Formula	Space group	System	Theory	Remark	Result	experimental value
TaTi	P4/mmm	-	TPSS	-	volume per atom 18 Å³/atom	-
ZrCl4	P2/c	at 8 GPa	r2SCAN+D3(BJ)	doubtful	orientationally averaged effective hole mass (harmonic average) 1.161 m_0	-
ordered In0.25Ga0.75Te	P3m1	+4.5% equibiaxial strain in (0001), other strain components zero	PBE+D3(BJ)	-	⟨dNN⟩ 2.669 Å; minimum distance from In to its nearest neighbors 2.640 Å; longest In bond length in the first coordination shell 2.861 Å	-
H2HgSiO4	Pm	-	MACE-MPA-0 (machine-learned potential)	without LO-TO splitting	ω_max(Γ) 3127 cm^-1	-
Ba2O6PbTi	Fm-3m	-	PBEsol	doubtful	computed minimum direct band gap 1.575 eV	-
AgAu2	Cmmm	-	SevenNet-l3i5 (machine-learned potential)	-	E_f 0.0 eV atom⁻¹	-
Ge2Sb2Te5	P1	-	PET-MAD-S 1.6 (machine-learned potential)	-	volume per atom 32 Å³/atom	-
Al2InN6Y3	Cm	-	WC	-	computed minimum direct band gap 1.341 eV	-
AgBr3K2	P-3m1	-	PBEsol	-	shear modulus (VRH average) 6.20 GPa; Young's modulus (Voigt–Reuss–Hill average) 17.13 GPa; elastic stiffness c11 29.70 GPa; elastic stiffness c12 24.15 GPa; elastic stiffness c13 18.77 GPa	-
GaN5Sr6	P6_3/mcm	-	r2SCAN+D3(BJ)	-	elastic stiffness c13 31.51 GPa; elastic stiffness c33 136.2 GPa; elastic stiffness c44 20.87 GPa; Poisson's ratio (Hill) 0.297; vL (polycrystal) 4.995 km s⁻¹; S-wave velocity of the polycrystalline material 2.683 km s⁻¹	-
GeN4Sn2Zn	I-4	-	PBEsol	-	DOS within ~0.2 eV of EF 0.155 states/eV per atom	-
O4ScTa	P2_1	+3% (100) biaxial strain	LDA	-	volume per atom 11 Å³/atom	-
MoS2	-	two-dimensional crystal	PBEsol	-	electron affinity χ 4.1 eV	-
alpha-N4Si3	-	applied [1-100]–[0001] shear of +3%	PBE	-	me* 0.66 m_0	N4Si3 (amorphous): electron mass 0.5 m_e (film, approximate value)
Ba4KOSb3	I4/mcm	-2.25% (010) biaxial strain	r2SCAN	-	volume per atom 36 Å³/atom	-
Ba3O7Zr2	I4/mmm	at the lattice parameters of Sr3Zr2O7	HSE06	-	computed band gap 4.7 eV	-